DFT results

compound & symmetry & theory & remark & result \\
\hline
AgZnBr$_3$ & C2/m & r2SCAN+rVV10 & - & ΔE$_{hull}$ 29 meV atom⁻¹; crystal binding energy relative to isolated atoms 2.61 eV atom⁻¹; crystal density 4.98 g cm⁻³ \\
Mg$_3$Au$_2$Ga$_4$ & C2/m & DFT (r2SCAN) & - & abs. cross section per particle volume (small sphere in water, 400–700 nm) 11 μm²/μm³; abs. cross section per particle volume (small sphere in water, 700–1350 nm) 3.7 μm²/μm³ \\
Pb$_4$Sn$_2$Ta$_2$O$_{13}$ & Imm2 & hybrid DFT (HSE06) & - & computed lowest direct bandgap 3.02 eV; computed electronic band gap E$_g$ with SOC included 2.34 eV; computed direct gap E$_g$,dir with spin-orbit coupling included 2.89 eV \\
CsTcF$_8$ & P4/nmm & DFT (r2SCAN) & - & electron effective mass 12.00 m_0 \\
WMnAl & I4mm & DFT (r2SCAN) & With all its spins parallel, the crystal lies 54 meV per spin above this order in r2SCAN, which is far more than in the model. So its spins don't follow the model, and none of these values can be relied on & Curie–Weiss temperature -114 K \\
MnPt$_9$Sb$_2$ & P4/mmm & DFT (r2SCAN) & - & magnetic moment per atom 0.44 Bohr magnetons per atom \\
PdRhGeO$_6$ & P4$_2$nm & DFT (r2SCAN) & - & T$_{Curie}$ 44 K; mean-field critical temperature 57 K; Curie–Weiss temperature 57 K; magnon band width 57 meV; quadratic spin-wave dispersion coefficient 129 meV Å²; exchange stiffness A 0.57 pJ/m \\
La3MoC3 & Cmcm & DFT (r2SCAN) & - & Drude plasma frequency 2.23 eV; root mean square (RMS) electron velocity on the Fermi surface 3.72 ×10⁵ m/s; product of resistivity and mean free path 38.8 ×10⁻¹⁶ Ω m²; minimum plasma energy ħω_p 1.24 eV; ħω_p (max) 3.42 eV; resistivity–mean free path product along the best axis 17.3 ×10⁻¹⁶ Ω m² \\
RbNa$_2$BN$_2$ & I4/mmm & r2SCAN+SOC & - & spin splitting of the valence band 0.00 meV; spin-splitting coefficient α$_{VB}$ 0.00 eV Å; spin splitting of the conduction band 0.00 meV; conduction-band spin-splitting coefficient α 0.00 eV Å \\
KTiSnCl6 & C2/c & r2SCAN+U+rVV10 shifted to the HSE06 gap & - & n$_c$(589 nm) 1.84; index of refraction along a at a wavelength of 589 nm 1.97; refractive index at 589 nm for light polarized along b 2.05 \\
V$_3$Cr$_2$Ga & P4/mmm & DFT (r2SCAN) & - & L* 79; a* -3; CIE b* -2; chroma (C*$_{ab}$) 4 \\
PtB$_2$S$_4$O$_{16}$ & P$\bar{1}$ & r2SCAN+rVV10 & - & electron DOS effective mass 27 m_0; N$_C$ (300 K) 3.5e+21 per cm³; energy of the next conduction band above the lowest one 2.25 eV; effective hole mass 31 m_0; valence-band density-of-states effective mass 20 m_0; N$_v$ at 300 K 2.2e+21 per cm³ \\
CaPt4Au & F-43m & DFT (r2SCAN) & - & average Bader charge of Ca 1.46 e; average Bader charge of Pt -0.34 e; average Bader charge of Au -0.08 e \\
BaNi$_2$Zn$_3$ & Cmcm & DFT (r2SCAN) & - & average Bader charge of Ba 1.14 e; average Bader charge of Ni -0.43 e; average Bader charge of Zn -0.09 e \\
NaCoPaO4 & Imma & r2SCAN+U & - & ΔE$_{hull}$ 95 meV atom⁻¹; crystal density 6.33 g cm⁻³; formation enthalpy with spin-orbit coupling -2.705 eV atom⁻¹ \\
Ba$_6$PdPtAg$_2$ & P2$_1$/c & DFT (r2SCAN) & - & ⟨V$_{Bader}$⟩(Ba) 36.5 Å3; ⟨V$_{Bader}$⟩(Pd) 42.5 Å3; ⟨V$_{Bader}$⟩(Pt) 43.2 Å3; ⟨V$_{Bader}$⟩(Ag) 52.6 Å3 \\